Relaxed structures from a DFT study of the reaction GaCl3(g) → GaCl2* + Cl* (dissociative adsorption; GaCl2 goes to the In atom and Cl to the N atom) at two bonded surface atoms (bare In and bare N) on clean InN(11-20)

They can include metastable forms and reference structures, such as a clean host or a free molecule. Learned potentials proposed many of the starting structures, and made any amorphous part.

A slab (Cl3GaH16In40N40), relaxed in r2SCAN+rVV10 with the first 32 atoms held:
100
Lattice="12.2549 0 0 0 11.4112 0 0 0 25" pbc="T T F"
H 4.277 2.294 6
H 10.405 2.294 6
H 1.85 5.147 6
H 7.978 5.147 6
H 4.277 8 6
H 10.405 8 6
H 1.85 10.852 6
H 7.978 10.852 6
H 1.5 2.487 6.607
H 7.627 2.487 6.607
H 4.628 5.34 6.607
H 10.755 5.34 6.607
H 1.5 8.193 6.607
H 7.627 8.193 6.607
H 4.628 11.046 6.607
H 10.755 11.046 6.607
In 1.021 0 7.436
In 7.149 0 7.436
N 1.021 2.165 7.436
N 7.149 2.165 7.436
In 5.106 2.853 7.436
In 11.234 2.853 7.436
N 5.106 5.018 7.436
N 11.234 5.018 7.436
In 1.021 5.706 7.436
In 7.149 5.706 7.436
N 1.021 7.87 7.436
N 7.149 7.87 7.436
In 5.106 8.558 7.436
In 11.234 8.558 7.436
N 5.106 10.723 7.436
N 11.234 10.723 7.436
In 4.052 0.037 9.192
In 10.187 0.036 9.195
N 4.11 2.203 9.23
N 10.241 2.199 9.23
In 2.067 2.896 9.195
In 8.202 2.889 9.191
N 2.011 5.059 9.239
N 8.141 5.051 9.23
In 4.052 5.748 9.194
In 10.185 5.745 9.193
N 4.119 7.909 9.238
N 10.237 7.906 9.227
In 2.072 8.592 9.197
In 8.198 8.599 9.192
N 2.015 10.756 9.228
N 8.144 10.76 9.228
In 1.009 0.042 10.98
In 7.127 0.045 10.971
N 1.052 2.21 10.965
N 7.167 2.213 10.96
In 5.122 2.893 10.973
In 11.258 2.89 10.979
N 5.086 5.063 10.984
N 11.201 5.056 10.96
In 0.991 5.749 10.999
In 7.132 5.764 10.967
N 1.044 7.914 10.963
N 7.164 7.924 10.958
In 5.117 8.614 11.001
In 11.252 8.6 10.977
N 5.078 10.781 10.965
N 11.216 10.768 10.961
In 4.017 5.778 12.723
N 10.197 7.894 12.74
N 8.17 10.765 12.745
In 4.066 0.031 12.79
In 10.203 0.033 12.781
N 4.083 2.215 12.767
N 10.223 2.193 12.757
In 2.04 2.895 12.797
In 8.202 2.875 12.766
N 8.152 5.034 12.751
N 2.018 5.056 12.778
In 10.211 5.738 12.786
N 4.097 7.918 12.783
In 2.047 8.584 12.796
In 8.177 8.608 12.775
N 2.041 10.748 12.757
In 0.822 0.13 14.332
In 6.988 0.152 14.328
In 5.299 2.926 14.338
In 11.406 3.023 14.349
In 7.059 5.911 14.319
In 11.396 8.698 14.325
N 1.033 2.164 14.519
N 7.215 2.21 14.543
N 5.08 5.051 14.524
N 11.195 5.061 14.534
In 0.885 5.842 14.464
N 1.039 7.909 14.537
N 7.161 7.937 14.517
In 5.217 8.727 14.454
N 11.17 10.74 14.542
N 5.077 10.799 14.546
Ga 4.361 5.479 16.209
Cl 2.253 4.746 16.443
Cl 4.14 7.682 16.587
Cl 5.57 4.553 17.736

A slab (Cl3GaH16In40N40), relaxed in r2SCAN+rVV10 with the first 32 atoms held:
100
Lattice="12.2549 0 0 0 11.4112 0 0 0 25" pbc="T T F"
H 4.277 2.294 6
H 10.405 2.294 6
H 1.85 5.147 6
H 7.978 5.147 6
H 4.277 8 6
H 10.405 8 6
H 1.85 10.852 6
H 7.978 10.852 6
H 1.5 2.487 6.607
H 7.627 2.487 6.607
H 4.628 5.34 6.607
H 10.755 5.34 6.607
H 1.5 8.193 6.607
H 7.627 8.193 6.607
H 4.628 11.046 6.607
H 10.755 11.046 6.607
In 1.021 0 7.436
In 7.149 0 7.436
N 1.021 2.165 7.436
N 7.149 2.165 7.436
In 5.106 2.853 7.436
In 11.234 2.853 7.436
N 5.106 5.018 7.436
N 11.234 5.018 7.436
In 1.021 5.706 7.436
In 7.149 5.706 7.436
N 1.021 7.87 7.436
N 7.149 7.87 7.436
In 5.106 8.558 7.436
In 11.234 8.558 7.436
N 5.106 10.723 7.436
N 11.234 10.723 7.436
In 4.055 0.04 9.191
In 10.186 0.039 9.193
N 4.114 2.205 9.232
N 10.241 2.201 9.23
In 2.071 2.896 9.195
In 8.202 2.889 9.191
N 2.009 5.059 9.241
N 8.14 5.052 9.234
In 4.052 5.741 9.198
In 10.185 5.746 9.196
N 4.112 7.901 9.234
N 10.237 7.907 9.227
In 2.07 8.594 9.193
In 8.199 8.599 9.191
N 2.018 10.758 9.228
N 8.144 10.76 9.227
In 7.129 0.046 10.971
In 1.006 0.052 10.975
N 1.051 2.219 10.964
N 7.171 2.212 10.96
In 5.126 2.892 10.984
In 11.258 2.902 10.975
N 5.081 5.063 10.989
N 11.199 5.068 10.97
In 0.993 5.749 11.004
In 7.132 5.755 10.979
N 1.045 7.915 10.955
N 7.161 7.915 10.952
In 5.118 8.601 10.985
In 11.253 8.602 10.974
N 5.082 10.767 10.961
N 11.217 10.77 10.958
N 10.202 7.898 12.742
N 8.182 10.747 12.733
In 4.061 0.031 12.77
In 10.204 0.052 12.771
N 4.078 2.198 12.751
N 10.229 2.21 12.752
In 2.045 2.894 12.797
In 8.199 2.888 12.77
N 2.015 5.057 12.796
N 8.144 5.051 12.777
In 4.025 5.749 12.751
In 10.204 5.741 12.801
N 4.088 7.902 12.784
In 2.042 8.6 12.781
In 8.185 8.593 12.76
N 2.036 10.762 12.758
In 0.828 0.161 14.339
In 7.034 0.151 14.33
In 11.412 3.035 14.346
In 11.389 8.743 14.313
In 5.261 2.805 14.399
In 0.872 5.878 14.45
In 7.013 5.885 14.36
In 5.277 8.761 14.351
N 1.05 2.198 14.543
N 7.236 2.2 14.526
N 5.076 4.977 14.514
N 11.197 5.072 14.549
N 1.025 7.947 14.509
N 7.17 7.922 14.518
N 5.098 10.806 14.528
N 11.167 10.783 14.546
Ga 4.392 5.074 16.26
Cl 2.279 5.609 16.683
Cl 4.35 2.852 16.817
Cl 5.706 6.249 17.51

A slab (Cl3GaH16In40N40), relaxed in r2SCAN+rVV10 with the first 32 atoms held:
100
Lattice="12.2549 0 0 0 11.4112 0 0 0 25" pbc="T T F"
H 4.277 2.294 6
H 10.405 2.294 6
H 1.85 5.147 6
H 7.978 5.147 6
H 4.277 8 6
H 10.405 8 6
H 1.85 10.852 6
H 7.978 10.852 6
H 1.5 2.487 6.607
H 7.627 2.487 6.607
H 4.628 5.34 6.607
H 10.755 5.34 6.607
H 1.5 8.193 6.607
H 7.627 8.193 6.607
H 4.628 11.046 6.607
H 10.755 11.046 6.607
In 1.021 0 7.436
In 7.149 0 7.436
N 1.021 2.165 7.436
N 7.149 2.165 7.436
In 5.106 2.853 7.436
In 11.234 2.853 7.436
N 5.106 5.018 7.436
N 11.234 5.018 7.436
In 1.021 5.706 7.436
In 7.149 5.706 7.436
N 1.021 7.87 7.436
N 7.149 7.87 7.436
In 5.106 8.558 7.436
In 11.234 8.558 7.436
N 5.106 10.723 7.436
N 11.234 10.723 7.436
In 4.053 0.038 9.194
In 10.182 0.037 9.193
N 4.112 2.202 9.232
N 10.236 2.2 9.228
In 2.07 2.891 9.196
In 8.196 2.893 9.196
N 2.02 5.055 9.232
N 8.141 5.055 9.234
In 4.06 5.748 9.191
In 10.182 5.746 9.189
N 4.115 7.909 9.236
N 10.238 7.907 9.227
In 2.072 8.595 9.196
In 8.196 8.597 9.193
N 2.013 10.759 9.23
N 8.14 10.759 9.229
N 11.223 5.059 10.948
In 1.003 0.047 10.979
In 7.122 0.052 10.971
N 1.045 2.216 10.967
N 7.163 2.218 10.964
In 5.115 2.889 10.989
In 11.249 2.892 10.977
N 5.086 5.058 10.967
In 1.009 5.75 10.981
In 7.133 5.752 10.986
N 1.044 7.916 10.966
N 7.16 7.914 10.952
In 5.119 8.612 10.996
In 11.251 8.606 10.975
N 5.075 10.778 10.968
N 11.211 10.773 10.962
N 8.192 5.027 12.747
In 4.055 5.777 12.726
N 10.193 7.902 12.739
N 8.164 10.771 12.741
In 4.062 0.015 12.798
In 10.191 0.043 12.777
N 4.071 2.193 12.768
N 10.208 2.201 12.755
In 2.042 2.888 12.798
In 8.171 2.866 12.795
N 2.039 5.054 12.782
In 10.217 5.743 12.753
N 4.085 7.92 12.773
In 2.048 8.598 12.793
In 8.164 8.617 12.763
N 2.026 10.758 12.765
In 6.966 0.12 14.339
In 0.823 0.159 14.339
In 11.392 3.022 14.339
In 0.823 5.884 14.348
In 11.369 8.729 14.324
In 5.238 2.892 14.393
N 5.21 5.042 14.386
In 7.198 5.905 14.386
In 5.222 8.683 14.445
N 1.032 2.199 14.542
N 7.173 2.173 14.547
N 11.176 5.064 14.538
N 1.016 7.925 14.533
N 7.178 7.958 14.516
N 11.169 10.769 14.547
N 5.052 10.753 14.56
Ga 4.806 5.374 16.176
Cl 3.863 7.336 16.527
Cl 3.735 3.524 16.762
Cl 6.861 5.383 17.078
